[DFT-r2SCAN] InAlP2 (P-4m2) with Cd on 6.25% of the In sites (6.8×10²⁰ cm⁻³), ordered alloy, periodic array of neutral dopants, at the undoped r2SCAN lattice, no spin-orbit coupling (remark: not checked against measurements): p/NA = 1
[HSE06 ΔSCF] SiO2 on InGaZnO4 (both amorphous), In atom (bonded to 3 O at 2.03 to 2.18 Å and 1 In at 2.75 Å; 2.9 Å from the defect's centre; 1.1 Å into the amorphous InGaZnO4 from the interface) at an O vacancy with added H (charge +1; 1.3 Å into the amorphous SiO2 from the interface) in a stack (remark: atoms' shifts narrowly missed their lab check; one small model of the interface; includes a wider rearrangement of the stack; atoms move off their sites; the passivant doesn't stay bonded at the defect; a lower structure may be missing): In 3d core-level shift relative to the same atom in the defect-free structure = -0.23 eV
[DFT-HSE06] wurtzite AlN, Li on the Al site paired with Be on the Al site (LiAl–BeAl), in its lowest form at each charge (remark: not checked against measurements): minimum eigenvalue of the elastic dipole tensor P(q = -1), electron chemical potential at the VBM (positive for a defect that expands the host) = -8.1 eV, middle of the three eigenvalues of the elastic dipole P, charge state q = -1, Fermi level pinned at the VBM, P > 0 for expansion = 3.6 eV, highest elastic dipole principal value for the defect with charge -1, Fermi level at the top of the valence band (expansion positive) = 5.7 eV
[HSE06 + one-dimensional multiphonon theory] β-Si3N4, H interstitial paired with Ti on the Si site (H_i–Ti_Si), net spin 1 μB at charge 0 and 0 μB at charge -1, in a metastable form at charge 0 (remark: a lower electronic state was found; one vibration describes it poorly; near or past the s-wave limit, so it only shows fast capture; such values missed their lab check badly, and real capture can be far faster): direct NMP electron capture cross section, 300 K, charge state 0 = 5.1e-14 cm², direct NMP electron capture cross section, 150 K, charge state 0 = 7.3e-14 cm², direct NMP electron capture cross section, 450 K, charge state 0 = 4.1e-14 cm², electron capture coefficient Cn at room temperature by direct multiphonon capture, initial charge state 0 = 7.1e-07 cm³/s, thermal activation energy of σn near 300 K, electron capture at q = 0 = -0.01 eV
[r2SCAN+rVV10] free-standing (001) slab of polar orthorhombic (Pca21) ZrO2 with 8 cation layers, polar axis c, bare, faces named by its polarization as cut (remark: this method missed its lab check; the film left that phase as it relaxed, and what it became depends on the search): cation interlayer relaxation Δd_2,3 vs. bulk (counted from the P+ surface) = 3.9 %, cation interlayer relaxation Δd_3,4 vs. bulk (counted from the P+ surface) = 3.4 %, cation interlayer relaxation Δd_4,5 vs. bulk (counted from the P+ surface) = 3.3 %, cation interlayer relaxation Δd_5,6 vs. bulk (counted from the P+ surface) = 3.4 %
[DFT-r2SCAN] a-GaZnO (Ga:Zn = 5:1), Ga atom (neighbours O at 1.90, 1.91, 1.95, 1.96 and 1.98 Å; nearest metal Ga at 2.81 Å; 2.91 Å from the defect) at an O vacancy holding one H (charge 0; as H on metal; the missing O was bonded to 3 Ga; nearest metals Ga at 1.5 Å, Ga at 2.9 Å, Ga at 3.1 Å, Ga at 3.2 Å and Ga at 3.3 Å) (remark: not checked against measurements; a learned potential made the glass; this method's Ga and In couplings were 30 to 70% too small in two measured radicals; the isotropic part lacks core polarization; this form is never the stable one in HSE06): Fermi contact term of the ⁶⁹Ga nucleus = 98.0 MHz, smallest-magnitude ⁶⁹Ga A-tensor principal value = 94.0 MHz, ⁶⁹Ga hyperfine coupling Ayy (intermediate-magnitude principal value) = 95.0 MHz, ⁶⁹Ga HFC tensor principal value of greatest magnitude = 106 MHz
[r2SCAN-D4//ωB97X-D3(BJ)] gas-phase ion-pair formation e⁻ + CrO2(OH)(OiPr) → CrO2(OH)⁻ + OiPr⁺ (rearranged) + e⁻ (remark: not checked against measurements; the double hybrid and the other functionals disagree): thermodynamic threshold (T = 0 K) = 6.86 eV
[optB86b-vdW] parallel bilayer of CdI2-type CaBr2 in AbC CaB stacking, sites lettered from the bottom, anions in capitals (remark: not checked against measurements; sensitive to the choice of valence shells): bilayer energy minus that of the AbC AbC stacking sequence = 67.21 meV per unit cell, interlayer distance between facing atomic planes = 3.826 Å